First-principles data

At the r²SCAN level, an O atom (bonded to 3 In; 3.56 Å from the defect) at an O vacancy holding one H (charge -1; as H on metal; the missing O was bonded to 3 In and 1 Zn; nearest metals In at 1.7 Å, In at 2.0 Å, In at 2.3 Å, In at 3.5 Å and In at 3.9 Å) in amorphous InGaZnO_x (In/Ga/Zn molar ratio 10/1/1) (remark: not checked against measurements; a learned potential made the glass; it may ionize in a larger cell; metals trap two of the electrons, and in HSE06 such forms are almost never as stable as charge +1; without the cell's charged background, about 0.2 eV higher per unit of positive charge; with the core hole its sign may differ) shows an initial-state O 1s core-level shift (CLS) from the mean O binding energy in the defect-free film of -0.62 eV and an initial-state oxygen 1s core-electron binding energy minus that of the same atom without the defect of 0.05 eV.

According to r²SCAN, an O atom (bonded to 1 In, 1 Ga and 2 Zn; 3.23 Å from the defect) at interstitial H (charge -1; as H on metal; nearest metals Ga at 1.6 Å, Zn at 1.8 Å, Zn at 2.9 Å, Ga at 3.1 Å and Zn at 3.5 Å) in InGaZnO<sub>4</sub> with an amorphous structure (remark: not checked against measurements; a learned potential made the glass; usually not the lowest form at this charge; includes a lasting rearrangement of the glass; without the cell's charged background, about 0.2 eV higher per unit of positive charge; with the core hole its sign may differ) has an initial-state O 1s core-level shift (CLS) from the mean O binding energy in the defect-free film of -0.37 eV and an initial-state oxygen 1s core-electron binding energy minus that of the same atom without the defect of -0.38 eV.

At the r²SCAN level, an O atom (bonded to 1 In and 3 Zn; 3.02 Å from the defect) at an O vacancy holding one H (charge -1; as H on metal; the missing O was bonded to 4 In; nearest metals In at 1.7 Å, In at 2.2 Å, In at 2.3 Å, In at 2.6 Å and In at 3.7 Å) in amorphous InGaZnO_x (In/Ga/Zn molar ratio 5/1/6) (remark: not checked against measurements; a learned potential made the glass; it may ionize in a larger cell; metals trap two of the electrons, and in HSE06 such forms are almost never as stable as charge +1; without the cell's charged background, about 0.2 eV higher per unit of positive charge; with the core hole its sign may differ) shows an initial-state O 1s core-level shift (CLS) from the mean O binding energy in the defect-free film of 0.28 eV and an initial-state oxygen 1s core-electron binding energy minus that of the same atom without the defect of -0.14 eV.

According to PBEsol on HSE06 geometries, the model's only O atom bonded to three Hf and one Ga in the amorphous HfO2 in a stack of Ga-terminated GaAs(001)/HfO<sub>2</sub> heterostructure (remark: atoms' shifts narrowly missed their lab check; one small model of the interface) has an initial-state O 1s chemical shift referenced to the mean peak position inside the amorphous HfO<sub>2</sub> layer of 0.33 eV.

According to r²SCAN, an O atom (bonded to 3 In and 1 Ga; to 2 In and 1 Ga without the defect; 2.60 Å from the defect) at an O vacancy (charge 0; the missing O was bonded to 1 In and 2 Ga; nearest metals In at 1.6 Å, Ga at 1.7 Å, Ga at 2.9 Å, In at 3.1 Å and Zn at 3.4 Å) in amorphous In-Ga-Zn oxide (In:Ga:Zn = 1:2:1) (remark: not checked against measurements; a learned potential made the glass; includes a lasting rearrangement of the glass; with the core hole its sign may differ) has an initial-state O 1s core-level shift (CLS) from the mean O binding energy in the defect-free film of -0.14 eV and an initial-state oxygen 1s core-electron binding energy minus that of the same atom without the defect of 0.12 eV.

According to r²SCAN, an O atom (bonded to 2 In and 2 Zn; to 2 In and 1 Zn without the defect; 2.94 Å from the defect) at interstitial H (charge +1; as a hydroxyl; nearest metals Zn at 2.5 Å, Zn at 2.5 Å, Zn at 2.6 Å, Zn at 2.6 Å and Zn at 2.6 Å) in amorphous In-Zn oxide (In:Zn = 1:3) (remark: not checked against measurements; a learned potential made the glass; includes a lasting rearrangement of the glass; without the cell's charged background, about 0.2 eV higher per unit of positive charge; with the core hole its sign may differ) has an initial-state O 1s core-level shift (CLS) from the mean O binding energy in the defect-free film of -0.20 eV and an initial-state oxygen 1s core-electron binding energy minus that of the same atom without the defect of 0.04 eV.

According to r²SCAN, an O atom (bonded to 1 Ga and 3 Zn; 3.18 Å from the defect) at an O vacancy holding one H (charge -1; as H on metal; the missing O was bonded to 4 Zn; nearest metals Zn at 1.6 Å, Zn at 1.8 Å, Zn at 1.9 Å, Zn at 2.1 Å and Zn at 2.9 Å) in amorphous gallium-zinc oxide (1:2 Ga:Zn) (remark: not checked against measurements; a learned potential made the glass; it may ionize in a larger cell; metals trap two of the electrons, and in HSE06 such forms are almost never as stable as charge +1; without the cell's charged background, about 0.2 eV higher per unit of positive charge; with the core hole its sign may differ) has an initial-state O 1s core-level shift (CLS) from the mean O binding energy in the defect-free film of -0.42 eV and an initial-state oxygen 1s core-electron binding energy minus that of the same atom without the defect of -0.15 eV.

At the r²SCAN level, an O atom (bonded to 3 In and 1 Ga; 2.73 Å from the defect) at an O vacancy (charge +2; the missing O was bonded to 2 In and 2 Zn; nearest metals In at 2.2 Å, Zn at 2.3 Å, Zn at 2.4 Å, In at 2.5 Å and In at 3.4 Å) in amorphous InGaZnO_x (In/Ga/Zn molar ratio 4/2/3) (remark: not checked against measurements; a learned potential made the glass; without the cell's charged background, about 0.2 eV higher per unit of positive charge; with the core hole its sign may differ) shows an initial-state O 1s core-level shift (CLS) from the mean O binding energy in the defect-free film of 0.29 eV and an initial-state oxygen 1s core-electron binding energy minus that of the same atom without the defect of 0.44 eV.

At the r²SCAN level, an O atom (bonded to 1 In, 1 Ga and 1 Zn; 3.40 Å from the defect) at an O vacancy holding one H (charge +1; as H on metal; the missing O was bonded to 2 In, 1 Ga and 1 Zn; nearest metals Ga at 1.7 Å, In at 2.1 Å, In at 2.6 Å, Zn at 2.6 Å and Ga at 3.7 Å) in amorphous InGaZnO_x (In/Ga/Zn molar ratio 1/3/2) (remark: not checked against measurements; a learned potential made the glass; without the cell's charged background, about 0.2 eV higher per unit of positive charge; with the core hole its sign may differ) shows an initial-state O 1s core-level shift (CLS) from the mean O binding energy in the defect-free film of -0.07 eV and an initial-state oxygen 1s core-electron binding energy minus that of the same atom without the defect of 0.09 eV.

At the r²SCAN level, an O atom (bonded to 2 In and 1 Zn; to 2 In and 2 Zn without the defect; 2.41 Å from the defect) at an O vacancy holding two H (charge 0; as two H on metals; the missing O was bonded to 1 In and 3 Zn; nearest metals Zn at 1.8 Å, In at 2.1 Å, Zn at 2.1 Å, Zn at 2.6 Å and Zn at 3.5 Å) in amorphous In-Ga-Zn oxide (In:Ga:Zn = 1:1:2) (remark: not checked against measurements; a learned potential made the glass; with the core hole its sign may differ) shows an initial-state O 1s core-level shift (CLS) from the mean O binding energy in the defect-free film of -0.12 eV and an initial-state oxygen 1s core-electron binding energy minus that of the same atom without the defect of 0.06 eV.

According to r²SCAN, an O atom (bonded to 4 In; 3.94 Å from the defect) at an O vacancy (charge +2; the missing O was bonded to 4 In; nearest metals In at 2.1 Å, In at 2.2 Å, In at 2.9 Å, In at 3.0 Å and In at 3.9 Å) in In<sub>2</sub>O<sub>3</sub> with an amorphous structure (remark: not checked against measurements; a learned potential made the glass; without the cell's charged background, about 0.2 eV higher per unit of positive charge; with the core hole its sign may differ) has an initial-state O 1s core-level shift (CLS) from the mean O binding energy in the defect-free film of 0.10 eV and an initial-state oxygen 1s core-electron binding energy minus that of the same atom without the defect of 0.14 eV.

According to r²SCAN, an O atom (bonded to 1 In and 2 Zn; 3.82 Å from the defect) at interstitial H (charge -1; as H on metal; nearest metals Zn at 1.7 Å, In at 2.0 Å, Zn at 2.4 Å, Zn at 3.1 Å and Ga at 3.3 Å) in amorphous In-Ga-Zn oxide (In:Ga:Zn = 1:1:4) (remark: not checked against measurements; a learned potential made the glass; usually not the lowest form at this charge; without the cell's charged background, about 0.2 eV higher per unit of positive charge; with the core hole its sign may differ) has an initial-state O 1s core-level shift (CLS) from the mean O binding energy in the defect-free film of -0.49 eV and an initial-state oxygen 1s core-electron binding energy minus that of the same atom without the defect of 0.06 eV.

At the r²SCAN level, an O atom (bonded to 1 In and 2 Ga; 2.77 Å from the defect) at an O vacancy holding one H (charge -1; as H on metal; the missing O was bonded to 2 In and 1 Ga; nearest metals Ga at 1.8 Å, In at 2.2 Å, In at 2.2 Å, Ga at 3.4 Å and In at 3.5 Å) in amorphous InGaZnO_x (In/Ga/Zn molar ratio 2/3/1) (remark: not checked against measurements; a learned potential made the glass; it may ionize in a larger cell; metals trap two of the electrons, and in HSE06 such forms are almost never as stable as charge +1; includes a lasting rearrangement of the glass; without the cell's charged background, about 0.2 eV higher per unit of positive charge; with the core hole its sign may differ) shows an initial-state O 1s core-level shift (CLS) from the mean O binding energy in the defect-free film of -0.20 eV and an initial-state oxygen 1s core-electron binding energy minus that of the same atom without the defect of 0.17 eV.

At the r²SCAN level, an O atom (bonded to 1 In and 2 Ga; 2.91 Å from the defect) at interstitial H (charge -1; as a hydroxyl; nearest metals Ga at 2.4 Å, In at 2.7 Å, In at 2.8 Å, In at 2.8 Å and In at 3.2 Å) in amorphous indium-gallium oxide (2:1 In:Ga) (remark: not checked against measurements; a learned potential made the glass; it may ionize in a larger cell; metals trap two of the electrons, and in HSE06 such forms are almost never as stable as charge +1; without the cell's charged background, about 0.2 eV higher per unit of positive charge; with the core hole its sign may differ) shows an initial-state O 1s core-level shift (CLS) from the mean O binding energy in the defect-free film of 0.46 eV and an initial-state oxygen 1s core-electron binding energy minus that of the same atom without the defect of 0.16 eV.

According to r²SCAN, an O atom (bonded to 3 In and 1 Ga; 3.66 Å from the defect) at interstitial H (charge +1; as a hydroxyl; nearest metals In at 2.6 Å, Ga at 2.6 Å, In at 2.7 Å, Ga at 2.7 Å and Ga at 3.0 Å) in amorphous InGaZnO_x (In/Ga/Zn molar ratio 2/2/1) (remark: not checked against measurements; a learned potential made the glass; without the cell's charged background, about 0.2 eV higher per unit of positive charge; with the core hole its sign may differ) has an initial-state O 1s core-level shift (CLS) from the mean O binding energy in the defect-free film of 0.31 eV and an initial-state oxygen 1s core-electron binding energy minus that of the same atom without the defect of 0.04 eV.

At the r²SCAN level, an O atom (bonded to 2 Ga and 1 Zn; to 2 Ga and 2 Zn without the defect; 3.19 Å from the defect) at interstitial H (charge -1; as a hydroxyl; nearest metals Ga at 2.5 Å, Ga at 2.5 Å, Zn at 2.5 Å, Zn at 2.6 Å and Zn at 2.8 Å) in amorphous gallium-zinc oxide (1:1 Ga:Zn) (remark: not checked against measurements; a learned potential made the glass; metals trap two of the electrons, and in HSE06 such forms are almost never as stable as charge +1; without the cell's charged background, about 0.2 eV higher per unit of positive charge; with the core hole its sign may differ) shows an initial-state O 1s core-level shift (CLS) from the mean O binding energy in the defect-free film of 0.26 eV and an initial-state oxygen 1s core-electron binding energy minus that of the same atom without the defect of 0.14 eV.

At the r²SCAN level, an O atom (bonded to 2 In and 2 Zn; 3.38 Å from the defect) at an O vacancy holding one H (charge -1; as H on metal; the missing O was bonded to 2 In and 1 Zn; nearest metals Ga at 1.1 Å, Zn at 1.8 Å, Zn at 2.0 Å, In at 3.3 Å and Zn at 3.4 Å) in amorphous InGaZnO_x (In/Ga/Zn molar ratio 3/1/1) (remark: not checked against measurements; a learned potential made the glass; it may ionize in a larger cell; metals trap two of the electrons, and in HSE06 such forms are almost never as stable as charge +1; without the cell's charged background, about 0.2 eV higher per unit of positive charge; with the core hole its sign may differ) shows an initial-state O 1s core-level shift (CLS) from the mean O binding energy in the defect-free film of -0.03 eV and an initial-state oxygen 1s core-electron binding energy minus that of the same atom without the defect of 0.23 eV.

At the r²SCAN level, an O atom (bonded to 1 In and 2 Ga; 3.73 Å from the defect) at interstitial H (charge +1; as a hydroxyl; nearest metals Ga at 2.3 Å, Ga at 2.6 Å, Ga at 2.6 Å, Ga at 2.7 Å and Ga at 2.9 Å) in amorphous In-Ga oxide (In:Ga = 1:5) (remark: not checked against measurements; a learned potential made the glass; without the cell's charged background, about 0.2 eV higher per unit of positive charge; with the core hole its sign may differ) shows an initial-state O 1s core-level shift (CLS) from the mean O binding energy in the defect-free film of -0.07 eV and an initial-state oxygen 1s core-electron binding energy minus that of the same atom without the defect of 0.25 eV.